First-principles data

## YSc2N3 (Immm), +1% uniaxial strain along [100]
DFT-PBEsol results
average volume per atom: 12.3 Å^3/atom

## HfVN₂ (hafnium vanadium nitride) (P4/mmm)
DFT-r2SCAN results
remark: not the ground state
N(E) within ~0.2 eV of E_F: 0.332 states/eV per atom
⟨v_F⟩: 4.861 10⁵ m/s
spin polarization near the Fermi level: 42.63 %
maximum atom-resolved spin moment: 1.880 Bohr magnetons

## WMo intermetallic (Pmm2), under uniaxial strain of -1.2% in the [010] direction
PET-OMAD-S (machine-learned potential) results
average volume per atom: 15.5 Å^3/atom

## AuCu₅I₆ (gold copper iodide) (P3m1), (112̄0) in-plane biaxial strain of +2%
GFN1-xTB (tight binding) results
elastic strain energy: 5.670 meV per atom
average in-plane stress (σ_xx + σ_yy)/2 (tensile > 0): 1.486 GPa

## TiWO₄ (titanium tungsten oxide) (Cmmm), ε_biax = +2.4% in the (001) plane, all other strains zero
revPBE results
N(E) within ~0.2 eV of E_F: 0.658 states/eV per atom

## PbSc₂ZrO₆ (lead scandium zirconium oxide) (P2₁/c), constrained to the CaSc₂ZrO₆ lattice
DFT-HSE06 results
calculated min. direct gap: 2.068 eV

## TaVO₅ (tantalum vanadium oxide) (P2/m), at 15 GPa
DFT-HSE06 results
calculated min. direct gap: 2.837 eV

## Ag₂LiScI₆ (silver lithium scandium iodide) (Fm3̄m), at 6 GPa
DFT-PBEsol results
average volume per atom: 28.8 Å^3/atom

## Sc2MgHfO6 (R-3), at 3 GPa
DFT-PBE results
hole effective mass m_h* harmonically averaged over directions: 2.916 m_0

## TaNbIr₂ intermetallic (P4/mmm)
DFT-r2SCAN results
N(E) within ~0.2 eV of E_F: 0.758 states/eV per atom

## vacancy-ordered double perovskite cesium hexachloroplatinate (Fm3̄m), (001) in-plane biaxial strain of -1.5%
DFT-PBEsol results
calculated density: 4.297 g/cm3
nearest-neighbor distance averaged over all atoms: 2.597 Å
shortest Cl nearest-neighbour distance: 2.322 Å
distance from Cl to its farthest first-shell neighbor: 2.322 Å
lattice strain Δd/d_0 of the (001) planes: 1.251 %
experiment: unstrained Cs2PtCl6 (Fm-3m): density 4.197 g/cm³

## VNiSi (vanadium nickel silicide) (F4̄3m), constrained to the TaNiSi lattice
MACE-MPA-0 (machine-learned potential) results
G_Hill: 53.18 GPa
Young's modulus (Voigt–Reuss–Hill average): 135.0 GPa
elastic stiffness constant C11: 150.8 GPa
elastic stiffness constant C12: 71.18 GPa
elastic stiffness constant C44: 64.58 GPa
ν (Hill average): 0.270